Simulation summary

With r²SCAN+rVV10, we obtain for Rb2SCl6 (space group Fm-3m) a volume per atom of 26.1 Å³/atom.
With HSE, we obtain for RbCl3 (space group Pnma) an E<sub>form</sub> of -1.06 eV/atom.
Calculations on Cs<sub>2</sub>NaLaBr<sub>6</sub> (cesium sodium lanthanum bromide) (space group I4/m) with r²SCAN, of the electrons alone yield a birefringence Δn of 0.010 and a n of 1.712.
Calculations on the Nb-W compound NbW (space group Cmme) with r²SCAN yield an E<sub>form</sub> of -0.03 eV/atom.
Calculations on the Li-Mg-Ga compound LiMgGa (space group P3m1) with r²SCAN yield a density of 3.19 g/cm^3, an E<sub>coh</sub> of 2.24 eV/atom and a total density of states (TDOS) at E<sub>F</sub> of 0.236 per eV per atom.
Calculations on WCoP2 (space group P63/mmc) with GGA-PBEsol yield a ξ<sub>clean</sub> of 573 nm, an electron–phonon coupling constant times mean square phonon energy of 334 meV², a clean-limit London penetration depth of 53 nm and an ω<sub>log</sub> of 21.0 meV.
Calculations on beta-ZrNI with r²SCAN+D4 with independent particles and r²SCAN+D4's gap, where absorption reaches 1 per μm (remark: by direct transitions alone, 1.33 eV above the indirect gap) yield a threshold energy hν for an absorption coefficient of 1 per micron of 2.32 eV.
Calculations on pyrite FeS<sub>2</sub> (space group Pa-3) with r²SCAN yield a net spin moment of 0.00 μ_B/atom.
With r²SCAN, we obtain for MgB<sub>2</sub>C<sub>2</sub> (space group P-3m1) a density of 3.15 g/cm^3, an E<sub>compound</sub> − E<sub>competing</sub> phases of 209 meV/atom and an E<sub>coh</sub> of 5.88 eV/atom.
Calculations on LiRaF<sub>3</sub> (lithium radium fluoride) (space group Pm-3m) with r²SCAN, of the electrons alone, at long wavelengths yield a n of 1.596 and a birefringence Δn of 0.000.
With r²SCAN, we obtain for MgAu<sub>2</sub>P<sub>4</sub> (magnesium gold phosphide) (space group I4<sub>1</sub>/a) a net spin moment of 0.00 μ_B/atom.
Calculations on GdHS<sub>2</sub> (space group P2<sub>1</sub>/m) with time-dependent LDA yield a main EELS peak energy (TDDFT) of 18.7 eV.